Calculated properties

compound; symmetry; functional; remark; result
AuCr2S4; Fd-3m, #227; r2SCAN; -; B_0 96 GPa
Hf3Mn3Ge2Si; P-62m, #189; r2SCAN; -; V/N 16.2 Å³ per atom
RbHoTe2; R-3m; r2SCAN+rVV10; -; "average Bader volume of Rb 29.5 Å³; average Bader volume of Ho 17.6 Å³; average Bader volume of Te 49.0 Å³"
MnCo2Al4; R-3m, #166; r2SCAN; -; "wavelength of the dip in reflectivity 430 nm; dip reflectance 36 %"
GdCoC2; Amm2; r2SCAN; -; "number of 5d electrons per gadolinium atom in filled states 2.0; occupied Gd 5d band centre relative to E_F -3.82 eV; number of 4f electrons per gadolinium atom in filled states 7.1; occupied Gd 4f band centre relative to E_F -4.85 eV; number of 3d electrons per cobalt atom in filled states 7.8; occupied Co 3d band centre relative to E_F -1.80 eV"
C12H13ClN2OS; P-1; r2SCAN+SOC; -; "energy separation of the spin-split valence bands 0.00 meV; VB spin-splitting coefficient α 0.00 eV Å; spin splitting Δ_CB 0.00 meV; coefficient α of the linear-in-k spin splitting in the conduction band 0.00 eV Å"
Ti4WIr3; I4/mmm, #139; r2SCAN; -; "L* value 84; color coordinate a* -2; b* coordinate in CIELAB colour space 3; C* (CIELAB color) 4"
YPt3P; P4mm, #99; r2SCAN; -; "ε_2 at 3 eV excluding the intraband (Drude) term 12; ε_2 at 5 eV excluding the intraband (Drude) term 7.2"
TiTaB; Cmcm, #63; r2SCAN; -; "mean atoms-in-molecules (AIM) charge on Ti 1.36 e; mean atoms-in-molecules (AIM) charge on Ta -0.16 e; mean atoms-in-molecules (AIM) charge on B -1.20 e"
SrSc2Zn9; R-3m; r2SCAN; -; "number of 3d electrons per scandium atom in filled states 2.1; occupied Sc 3d band centre relative to E_F -1.44 eV; number of 3d electrons per zinc atom in filled states 10; occupied Zn 3d band centre relative to E_F -7.50 eV"
GdP5; P21/m, #11; r2SCAN; -; mean local plus induced spin moment per Gd atom 7 μ_B
Li2BaCl4; I-42d, #122; r2SCAN+rVV10; -; "mean atoms-in-molecules (AIM) charge on Li 0.90 e; mean atoms-in-molecules (AIM) charge on Ba 1.61 e; mean atoms-in-molecules (AIM) charge on Cl -0.85 e"
ScHf3Te8; R-3m, #166; r2SCAN+rVV10; -; V/N 31.4 Å³ per atom
In2Ga3Bi2; C2/m; r2SCAN+rVV10; -; Fermi-level DOS including spin-orbit effects 0.37 per eV per atom
NbMnNi6; P4/mmm, #123; r2SCAN; -; "Nb 4d partial density of states at the Fermi level per eV per Nb atom 0.23; Mn 3d partial density of states at the Fermi level per eV per Mn atom 0.17; Ni 3d partial density of states at the Fermi level per eV per Ni atom 0.58"
Ca2PaNpO8; P2/m; r2SCAN; -; "density-of-states mass of conduction electrons 9.3 m₀; effective DOS N_c (T = 300 K) 7.1e+20 cm^-3; CB1–CB2 separation 0.44 eV; effective mass (holes) 2.5 m₀; m_dh* 3.2 m₀; valence-band effective DOS at 300 K 1.4e+20 cm^-3"
Pt2Zn; P2/m, #10; r2SCAN; -; "11 component of the elastic stiffness tensor in Voigt notation 342 GPa; 12 component of the elastic stiffness tensor in Voigt notation 162 GPa; 13 component of the elastic stiffness tensor in Voigt notation 161 GPa; 22 component of the elastic stiffness tensor in Voigt notation 356 GPa; 23 component of the elastic stiffness tensor in Voigt notation 157 GPa; 33 component of the elastic stiffness tensor in Voigt notation 342 GPa"
Y2Pd4Al5; Fmmm, #69; r2SCAN; -; "average Bader volume of Y 16.2 Å³; average Bader volume of Pd 27.7 Å³; average Bader volume of Al 11.5 Å³"
Ce3NiPt2Pb2Sn; Amm2, #38; r2SCAN; -; "number of 5s electrons per tin atom in filled states 1.4; occupied Sn 5s band centre relative to E_F -7.67 eV; number of 5p electrons per tin atom in filled states 2.7; occupied Sn 5p band centre relative to E_F -2.95 eV"
Hf4PdC3; R-3m, #166; r2SCAN; -; mean imaginary part of the interband dielectric function from 800 to 2500 nm 33
MnPd3Pt4; I4/mmm; r2SCAN; -; "μ_0M_s 0.58 T; degree of spin polarisation at the Fermi energy 3 %"
Sr6CdSn(BO3)6; R-3, #148; r2SCAN; -; "hole effective mass m_h* in the (001) plane 9.6 m₀; hole effective mass along the c axis 14 m₀"
LiVCoAl; F-43m, #216; r2SCAN; -; "ΔE_hull 84 meV atom⁻¹; E_coh 3.87 eV per atom; D_calc 5.09 g/cm³"
PmTb2In3Te6; C2/m; r2SCAN+rVV10; -; Fermi-level DOS including spin-orbit effects 0.02 per eV per atom
CuMoO3F2; P21/m; r2SCAN+U; -; "maximum spin moment within an atomic sphere 0.78 μ_B; relative energy of the lowest-lying non-altermagnetic spin structure (lowest altermagnet taken as zero) -1.1 meV per magnetic atom"
Mg4PdGa3; P4/mmm, #123; r2SCAN; metallic, and in good metals electrons carry most of the heat; "B/G 3.96; longitudinal sound velocity 4.21 km/s; transverse wave speed c_T 1.83 km/s; mean acoustic wave velocity 2.07 km/s; characteristic Debye temperature Θ 236 K; minimum lattice thermal conductivity κ_min 0.65 W/m-K"
CsKLiBr3; Cmcm, #63; HSE06; -; calculated E_gap 5.64 eV
Pd5SnP; P4/mmm, #123; r2SCAN; -; ρ × λ (worst axis) 14.3 ×10⁻¹⁶ Ω m²
Cs4HgP2S8; P-1, #2; r2SCAN+rVV10; -; "ΔE_hull 0.0 meV atom⁻¹; E_coh 3.36 eV per atom; D_calc 3.81 g/cm³; formation enthalpy with spin-orbit coupling -0.993 eV per atom"
Nb2Pd9In; P4/mmm, #123; r2SCAN; -; V/N 15.5 Å³ per atom
SrMg14MnO16; Pmmm, #47; r2SCAN+U; -; "number of 3d electrons per manganese atom in filled states 5.2; band center ε_3d − E_VBM of occupied Mn states -3.00 eV; number of 2p electrons per oxygen atom in filled states 5.5; band center ε_2p − E_VBM of occupied O states -4.49 eV"
Ce4CmO9; Imm2, #44; HSE06; -; calculated minimum direct band gap 0.41 eV